- elemental silicon-I, Sc interstitial defect, charge +1, spin 1, about C3v symmetry, nucleus: Si with 4 Si at 2.32 to 2.35 Å, 4.83 Å from the atom with the most spin, mean of 3 alike: DD-PBE0 on HSE06 geometries (remark: the ground state is unsure; the isotropic part lacks core polarization) isotropic part of the ²⁹Si hyperfine tensor -8.86 MHz, axial component b of the ²⁹Si hyperfine tensor (A∥ = a + 2b) 0.13 MHz